Computed values

Q: What does B2GP-PLYP-D3(BJ)//ωB97X-D3(BJ) give for the gas-phase ion-pair formation e⁻ + SeMe(SMe) → SeMe⁻ + SMe⁺ (rearranged) + e⁻ (remark: not checked against measurements)?
A: The thermochemical threshold at 0 K is 8.59 eV.

Q: What does B2GP-PLYP-D3(BJ)//ωB97X-D3(BJ) give for the gas-phase dissociative ionization e⁻ + Mn(CF3)(CO)5 → Mn(CO)5 + CF3⁺ + 2 e⁻ (remark: not checked against measurements)?
A: The thermochemical threshold at 0 K is 11.01 eV.

Task: estimate the r2SCAN-D4//ωB97X-D3(BJ) result for the gas-phase dissociative ionization e⁻ + BMe2(SiMe3) → BMe2⁺ + SiMe3 + 2 e⁻ (remark: not checked against measurements).
Answer: thermochemical threshold at 0 K 9.42 eV

Q: What does r2SCAN-D4//ωB97X-D3(BJ) give for the gas-phase dissociative ionization e⁻ + NiH(iPr-amd) → Ni(iPr-amd) + H⁺ + 2 e⁻ (iPr-amd: N,N'-diisopropylacetamidinato) (remark: not checked against measurements)?
A: The thermochemical threshold at 0 K is 16.43 eV.

Q: What does ωB97M-V//ωB97X-D3(BJ) give for Cr(CO)₃(PF₃)⁻ formation through loss of neutral CO in DEA to gaseous Cr(CO)₄(PF₃) (remark: not checked against measurements)?
A: The thermochemical threshold at 0 K is -0.22 eV.

Task: estimate the ωB97M-V//ωB97X-D3(BJ) result for the gas-phase dissociative ionization e⁻ + LaPhCl2 → LaPhCl + Cl⁺ + 2 e⁻ (remark: not checked against measurements).
Answer: thermochemical threshold at 0 K 18.41 eV

Task: estimate the ωB97M-V//ωB97X-D3(BJ) result for the gas-phase dissociative electron attachment e⁻ + TeMePh → TeMe + Ph⁻ (remark: not checked against measurements).
Answer: thermochemical threshold at 0 K 1.51 eV

Q: What does ωB97M-V//ωB97X-D3(BJ) give for the gas-phase ion-pair formation e⁻ + Cu(nacnac)(NH3) → Cu(NH3)⁻ (as loosely held pieces) + nacnac⁺ (rearranged) + e⁻ (nacnac: N,N'-dimethyl-2,4-pentanediiminato) (remark: not checked against measurements)?
A: The thermochemical threshold at 0 K is 7.31 eV.

Q: What does ωB97M-V//ωB97X-D3(BJ) give for Cl-atom loss on electron ionization of gaseous LaCl₂(NiPr₂) (products: LaCl(NiPr₂)⁺ + Cl + 2 e⁻) (remark: not checked against measurements)?
A: The thermochemical threshold at 0 K is 10.26 eV.

Task: estimate the PBE0-D3(BJ)//ωB97X-D3(BJ) result for the gas-phase ion-pair formation e⁻ + Ni(allyl)(hfac) → Ni(allyl)⁺ + hfac⁻ + e⁻ (hfac: hexafluoroacetylacetonato) (remark: not checked against measurements).
Answer: thermochemical threshold at 0 K 7.61 eV

Task: estimate the r2SCAN-D4//ωB97X-D3(BJ) result for the ScCl₂ + iPr⁺ fragmentation channel of gaseous Sc(iPr)Cl₂ under electron impact, with 2 e⁻ outgoing (remark: not checked against measurements).
Answer: thermochemical threshold at 0 K 10.05 eV

Task: estimate the B2GP-PLYP-D3(BJ)//ωB97X-D3(BJ) result for the gas-phase ion-pair formation e⁻ + TiH(vinyl)3 → TiH(vinyl)2⁺ + C2H3⁻ + e⁻ (remark: not checked against measurements).
Answer: thermochemical threshold at 0 K 9.04 eV

Q: What does PBE0-D3(BJ)//ωB97X-D3(BJ) give for the gas-phase dissociative electron attachment e⁻ + AsMe2(OiPr) → AsMe(OiPr) + CH3⁻ (remark: not checked against measurements)?
A: The thermochemical threshold at 0 K is 2.69 eV.

Q: What does PBE0-D3(BJ)//ωB97X-D3(BJ) give for the gas-phase dissociative electron attachment e⁻ + Ni(allyl)(hfac) → Ni(allyl)⁻ + hfac (hfac: hexafluoroacetylacetonato) (remark: not checked against measurements)?
A: The thermochemical threshold at 0 K is 4.13 eV.

Task: estimate the r2SCAN-D4//ωB97X-D3(BJ) result for the gas-phase dissociative electron attachment e⁻ + ScH(NEtMe)2 → ScH(NEtMe) + NEtMe⁻ (remark: not checked against measurements).
Answer: thermochemical threshold at 0 K 3.09 eV

Q: What does CCSD(T)//ωB97X-D3(BJ) give for the gas-phase dissociative ionization e⁻ + SnMe3(SMe) → SnMe3 + SMe⁺ (rearranged) + 2 e⁻ (remark: not checked against measurements)?
A: The thermochemical threshold at 0 K is 11.01 eV.

Q: What does CCSD(T)//ωB97X-D3(BJ) give for the gas-phase dissociative electron attachment e⁻ + WCp(CO) → W(CO) + Cp⁻ (remark: not checked against measurements; a ground state's spin is unsure)?
A: The thermochemical threshold at 0 K is 2.81 eV.

Q: What does CCSD(T)//ωB97X-D3(BJ) give for the gas-phase dissociative ionization e⁻ + Ta(NMe2)2 → Ta(NMe2)⁺ + NMe2 + 2 e⁻ (remark: not checked against measurements; a ground state's spin is unsure)?
A: The thermochemical threshold at 0 K is 10.66 eV.

Q: What does r2SCAN-D4//ωB97X-D3(BJ) give for the gas-phase dissociative ionization e⁻ + YCl3(NMe3) → YCl3⁺ + NMe3 + 2 e⁻ (remark: not checked against measurements)?
A: The thermochemical threshold at 0 K is 12.02 eV.

Task: estimate the r2SCAN-D4//ωB97X-D3(BJ) result for the gas-phase dissociative electron attachment e⁻ + Cu(acac)(py) → Cu(py)⁻ (as loosely held pieces) + acac (acac: acetylacetonato, py: pyridine) (remark: not checked against measurements).
Answer: thermochemical threshold at 0 K 3.41 eV

Task: estimate the r2SCAN-D4//ωB97X-D3(BJ) result for the gas-phase dissociative ionization e⁻ + PtHMe(cod) → PtH(cod)⁺ + CH3 + 2 e⁻ (cod: 1,5-cyclooctadiene) (remark: not checked against measurements).
Answer: thermochemical threshold at 0 K 9.06 eV

Task: estimate the ωB97M-V//ωB97X-D3(BJ) result for the gas-phase dissociative electron attachment e⁻ + NbF4(OiPr) → NbF3(OiPr) + F⁻ (remark: not checked against measurements).
Answer: thermochemical threshold at 0 K 2.02 eV

Task: estimate the B2GP-PLYP-D3(BJ)//ωB97X-D3(BJ) result for the gas-phase dissociative ionization e⁻ + MnCp(CO)2(NCMe) → MnCp(CO)(NCMe)⁺ + CO + 2 e⁻ (NCMe: acetonitrile) (remark: not checked against measurements; a ground state's spin is unsure).
Answer: thermochemical threshold at 0 K 7.99 eV

Q: What does r2SCAN-D4//ωB97X-D3(BJ) give for the gas-phase ion-pair formation e⁻ + Cu(acac)(py) → Cu(py)⁺ + acac⁻ + e⁻ (acac: acetylacetonato, py: pyridine) (remark: not checked against measurements)?
A: The thermochemical threshold at 0 K is 7.16 eV.